Formula; Symmetry; System; Method; Strain-induced change in total energy [meV per atom]; Axial stress under uniaxial loading (tensile positive) [GPa]
SnGe3Te4; C2/m, monoclinic; +1.6% [001] uniaxial strain; PET-MAD-S 1.6 (machine-learned potential); 1.155; 0.822